First-principles data

Crystal  Case  Theory  Remark  Result
an O vacancy with added N near the interface of amorphous La2O3 on amorphous HfO2  0.5 Å into the amorphous HfO2 from interface 1  hybrid DFT (HSE06)  one site in one model; a lower structure may be missing; not checked against measurements  reaction energy for defect passivation using N2 molecules as source or sink of atoms, Fermi level at the middle of the amorphous La2O3 band gap (exothermic negative) 0.55 eV; ΔE_pass for NH3 → passivated defect + 3/2 H2, EF at midgap of a-La2O3 (negative = exothermic) 1.66 eV
oxygen-vacancy–nitrogen complex near the interface of amorphous-Al2O3-capped monolayer WSe2  depth in a-Al2O3 = 1.7 Å, relative to interface 1  r2SCAN+rVV10  one site in one model; not checked against measurements  passivation reaction energy (negative = exothermic) with N2 molecules as the reservoir, EF at mid-gap of monolayer WSe2 -1.15 eV; passivation reaction energy (negative if exothermic) from NH3, releasing 3/2 H2 (Fermi level at mid-gap of monolayer WSe2) -0.15 eV
O vacancy with added N near the interface of amorphous Al2O3 on ZnO(11-20)  in the ZnO, 0.5 Å away from interface 1  hybrid DFT (HSE06)  one site in one model; not checked against measurements  E_pass (vs. N2 molecules, EF at ZnO midgap, exothermic if negative) 1.99 eV; defect passivation reaction energy from NH3 evolving 3/2 H2, exothermic negative, EF at midgap of ZnO 3.10 eV
O-deficient site (V_O) with added N close to the a-HfO2/a-SiO2 interface  depth in a-SiO2 = 1.5 Å, relative to interface 1  hybrid DFT (HSE06)  one site in one model; not checked against measurements  reaction energy for defect passivation using N2 molecules as source or sink of atoms, Fermi level at the middle of the amorphous HfO2 band gap (exothermic negative) -0.39 eV; ΔE_pass for NH3 → passivated defect + 3/2 H2, EF at midgap of a-HfO2 (negative = exothermic) 0.72 eV